According to DFT (PBEsol), a neutral Nb self-interstitial in tetragonal Ca₆NbO₈ (space group I4/mmm) (30-atom supercell, referenced to the pure elements) has a formation energy of 3.75 eV.
At the r2SCAN meta-GGA level, a neutral Rh vacancy (site 1 of 3) in orthorhombic V₃Rh₅ (space group Amm2) (32-atom simulation cell, Rh-rich chemical potentials) shows a formation energy of 1.99 eV.
At the r2SCAN meta-GGA level, a neutral Pd vacancy in Pd2AuSi4 (space group R-3m) (28-atom cell, from the pure elements) shows a formation energy of 1.69 eV.
At the r2SCAN meta-GGA level, a neutral In-on-Nb antisite defect in tetragonal NbCuIn₂ (space group P4/mmm) (32-atom supercell, referenced to the pure elements) shows a formation energy of 2.37 eV.
At the DFT (PBEsol) level, a neutral Ga vacancy in tetragonal SrMg₂AuGa (space group I4mm) (25-atom supercell, referenced to the pure elements) shows a formation energy of 0.98 eV.
At the SevenNet-l3i5 (machine-learned potential) level, a neutral Sc vacancy in hexagonal ScZn₂ (space group P6₃/mmc) (36-atom simulation cell, Zn-rich chemical potentials) shows a formation energy of 0.53 eV.
At the DFT-LDA level, a neutral P vacancy (7-fold site) in trigonal MgAuP (space group P3m1) (24-atom supercell, referenced to the pure elements) (remark: doubtful: it includes the strain energy of another functional's geometry) shows a formation energy of 1.85 eV.
At the r2SCAN meta-GGA level, a neutral Pd-on-Ni antisite in SrPdNiZn (space group R3m) (32-atom cell, from the pure elements) shows a formation energy of -0.93 eV.
At the r2SCAN+D3(BJ) level, a neutral S interstitial in Hf3ZrS6Se2 (space group Pm) (24-atom cell, from the pure elements) shows a formation energy of 1.20 eV.
According to DFT (PBEsol), a neutral Sn interstitial in Ag2SnSiTe4 (space group Fmm2) (32-atom cell, from the pure elements) has a formation energy of 0.54 eV.
At the HSE06 hybrid DFT level, a neutral Ca-on-Mg antisite in CaMgIn (space group Pnma) (24-atom cell, from the pure elements) (remark: doubtful: it includes the strain energy of another functional's geometry) shows a formation energy of 0.45 eV.
At the PET-OMat-S (machine-learned potential) level, a neutral Mg vacancy in MgCdTe2 (space group Pmn21) (32-atom cell, from the pure elements) shows a formation energy of 3.38 eV.
According to vdW-DF3-opt2, a neutral Se-on-Pt antisite defect (site 2 of 3) in trigonal ordered PtSe₁.₆Te₀.₄ (space group P3̄m1) (45-atom supercell, referenced to the pure elements) (remark: doubtful: it includes the strain energy of another functional's geometry) has a formation energy of 1.36 eV.
According to DFT (PBEsol), a neutral O vacancy (4-fold site) in rhombohedral MgZn₂WO₆ (space group R3) (40-atom supercell, referenced to the pure elements) has a formation energy of 4.60 eV.
According to DFT-LDA, a neutral W vacancy in rhombohedral WSiC₂ (space group R3m) (28-atom supercell, referenced to the pure elements) (remark: doubtful: it includes the strain energy of another functional's geometry) has a formation energy of 3.12 eV.
According to PET-MAD-S 1.6 (machine-learned potential), a neutral Pt vacancy (site 1 of 4) in tetragonal Mg₂Pt₉Sn (space group P4/mmm) (24-atom supercell, referenced to the pure elements) has a formation energy of 0.76 eV.
According to HSE06 hybrid DFT, neutral interstitial B in hexagonal Ca₂PtAl₃ (space group P6₃/mmc) (36-atom supercell, referenced to the pure elements) (remark: doubtful: it includes the strain energy of another functional's geometry) has a formation energy of 1.86 eV.
At the HSE06 hybrid DFT level, a neutral Ga-on-Al antisite defect in tetragonal BaGaAl (space group P4/nmm) (24-atom supercell, referenced to the pure elements) (remark: doubtful: it includes the strain energy of another functional's geometry) shows a formation energy of -0.12 eV.
According to HSE06 hybrid DFT, a neutral Cd vacancy (site 3 of 3) in triclinic Cd₃B₂O₆ (space group P1̄) (44-atom supercell, referenced to the pure elements) (remark: doubtful: it includes the strain energy of another functional's geometry) has a formation energy of 5.93 eV.
According to GAM, a neutral Si vacancy (next to 4 Si) in GeSi2 (space group P63/mmc) (36-atom cell, Si-rich) (remark: doubtful: it includes the strain energy of another functional's geometry) has a formation energy of 3.82 eV.
At the DFT (PBEsol) level, a neutral W-on-Mo antisite in TaNbWMo (space group F-43m) (32-atom cell, from the pure elements) shows a formation energy of 0.16 eV.
According to DFT-LDA, a neutral Si vacancy (site 2 of 2) in tetragonal ZrTiPt₂Si₂ (space group P4̄m2) (48-atom supercell, referenced to the pure elements) (remark: doubtful: it includes the strain energy of another functional's geometry) has a formation energy of 4.40 eV.
At the DFT (PBEsol) level, a neutral Sc vacancy in tetragonal Sc₂FeAl₄Si₂ (space group I4/mmm) (36-atom supercell, referenced to the pure elements) (remark: doubtful: it relaxed to a cell whose proportions differ from the given one's by over 8%) shows a formation energy of 3.46 eV.
At the r2SCAN+D3(BJ)-ATM level, a neutral Ca vacancy in tetragonal Rb₂CaMgSb₂ (space group P4̄m2) (24-atom supercell, referenced to the pure elements) shows a formation energy of 3.99 eV.
According to TM, a neutral K vacancy (site 1 of 2) in K2TiWN4 (space group I-4) (40-atom cell, from the pure elements) (remark: doubtful: it includes the strain energy of another functional's geometry) has a formation energy of 3.02 eV.
According to DFT (PBEsol), a neutral O vacancy (site 2 of 4) in Ba4Nb3O10 (space group I4/mmm) (34-atom cell, from the pure elements) has a formation energy of 6.45 eV.
According to DFT (PBEsol), a neutral N vacancy (site 1 of 2) in Zr5C2N3 (space group I4/mmm) (50-atom cell, from the pure elements) has a formation energy of 3.41 eV.
According to r2SCAN meta-GGA, a neutral Pd-on-Al antisite defect in tetragonal FePd₆Al (space group P4/mmm) (32-atom supercell, referenced to the pure elements) has a formation energy of 2.19 eV.
According to HSE06 hybrid DFT, a neutral Pd vacancy in cubic MoPd₁₂ (space group Im3̄) (26-atom simulation cell, Pd-rich chemical potentials) (remark: doubtful: it includes the strain energy of another functional's geometry) has a formation energy of 1.39 eV.
At the BEEF-vdW level, a neutral Pd-on-Sn antisite defect in hexagonal ZrPdSn (space group P6₃/mmc) (36-atom supercell, referenced to the pure elements) (remark: doubtful: it includes the strain energy of another functional's geometry) shows a formation energy of -0.23 eV.
According to DFT-LDA, a neutral Ga vacancy (site 3 of 3) in monoclinic InGa₅P₆ (space group P2) (24-atom supercell, referenced to the pure elements) has a formation energy of 4.07 eV.
According to HSE06 hybrid DFT, a neutral Ti-on-Te antisite (next to 2 Ni and 2 Ti) in TiNi2Te3 (space group P21/m) (24-atom cell, from the pure elements) (remark: doubtful: it includes the strain energy of another functional's geometry) has a formation energy of 2.61 eV.